Simulation summary

## Hf2SnSO5, nanosheet
RPBE results
calculated band gap: 1.47 eV

## Ta2V3Mn (R-3m), Ti substituting for Ta, 12.5% Ti
DFT (PBEsol) results
lattice constant a: 4.968 Å
lattice constant c: 11.87 Å
mean distance from the doped site to its 16 nearest neighbours: 2.916 Å
change in volume per atom: -0.314 %

## Fe2CoNi2 (I4/mmm)
r2SCAN meta-GGA results
density of states within about 0.4 eV of the Fermi level: 0.813 states/eV per atom
spin polarisation near the Fermi level: -65.43 %
largest spin moment on one atom: 2.843 μB

## rock-salt CaO (Fm-3m), (110) surface, 6.8 Å film
DFT (PBE) results
electron affinity: 1.49 eV
experimental value: CaO (Fm-3m): electron affinity 0.8 eV (approximate)

## Mn3Ni2Si (Fd-3m)
r2SCAN meta-GGA results
density of states within about 0.4 eV of the Fermi level: 0.366 states/eV per atom
spin polarisation near the Fermi level: 7.44 %
largest spin moment on one atom: 3.581 μB

## AlInN2 (P3m1)
DFT (PBE) results
density: 5.324 g/cm³
mean distance to the nearest neighbour: 1.969 Å
mean distance from Al to its 4 nearest neighbours: 1.973 Å
mean distance from In to its 4 nearest neighbours: 2.133 Å

## CsI, (001)-oriented slab, ca. 8 Å thick, outermost cesium exchanged for thallium
HSE03 results
calculated band gap: 3.68 eV

## NbP (I41md), (110) face, 3.5 Å thick layer
PW91 results
remark: doubtful: it includes the strain energy of another functional's geometry
surface energy: 2.07 J/m²

## ZnSiN2 (R3m), (11-20) face, 9.2 Å thick layer
HSE06@PBE results
calculated smallest direct gap: 2.572 eV

## CdZnSe2 (R3m)
DFT-LDA results
energy of formation: -0.57 eV per atom

## Zr10Al3Sb3 (P-62m), Ge_Al defect, on 1 of 6 sublattice sites
vdW-DF results
density of states within about 0.4 eV of the Fermi level: 0.659 states/eV per atom

## cubic CsHgCl3 (Pm-3m)
RPBE results
remark: doubtful
shear modulus (Hill average): 13.15 GPa
Young's modulus (Hill average): 35.04 GPa
elastic constant C11: 58.36 GPa
elastic constant C12: 23.12 GPa
elastic constant C44: 10.79 GPa
Poisson's ratio (Hill average): 0.333

## CaBrCl (P2/m), (110) face, 14.2 Å thick layer
HSE06@PBE results
calculated band gap: 5.89 eV

## HfTiO4 (Pmn21), (100) face, 3.9 Å thick layer
DFT (PBE) results
surface energy: 0.45 J/m²

## YSc4N5 (I4/m)
PET-MAD-S 1.6 (machine-learned potential) results
shear modulus (Hill average): 151.4 GPa
Young's modulus (Hill average): 354.3 GPa
elastic constant C11: 382.4 GPa
elastic constant C12: 77.47 GPa
elastic constant C13: 78.76 GPa
elastic constant C33: 375.3 GPa

## Ag3Pd (Pm-3m)
EAM (force field) results
volume: 16.3 Å³ per atom

## Ag2TaSbO6 (R-3)
DFT (PBE) results
mean electron mass: 0.29 electron masses

## face-centered cubic Au, (111) face, 7.1 Å thick layer
r2SCAN meta-GGA results
density of states within about 0.2 eV of the Fermi level: 0.294 states/eV per atom

## Ti3NiO6 (R3)
DFT (PBE) results
calculated gap between filled and empty levels: 0.098 eV

## Pt3Au2Cu (C2/m), (100) face, 17.0 Å thick layer
DFT (PBEsol) results
mean distance to the nearest neighbour: 2.668 Å
distance between the film's outermost nuclei: 15.61 Å
shortest distance between two atoms: 2.609 Å

## WMoRu6 (Amm2), neutral V_Ru defect (site 1 of 4), biaxially strained by -4.5% in the (11-20) plane, cell of 32 atoms
DFT (PBE) results
density of states within about 0.4 eV of the Fermi level: 0.913 states/eV per atom

## Ni2TlS2 (I4/mmm), (101) face, 3.6 Å thick layer
DFT-LDA results
density of states within about 0.2 eV of the Fermi level: 0.663 states/eV per atom

## FeI2, Ga substituting for Fe in a sheet, under +0.5% of biaxial strain in its plane, 8.33% Ga
DFT (PBE) results
remark: not the ground state
height between the outermost atoms: 3.245 Å
mean distance from the doped site to its 6 nearest neighbours: 2.860 Å
change in area per atom: 0.000 %

## InGa3Se4, sheet
PBE+D3(BJ) results
remark: doubtful
ionization potential: 5.90 eV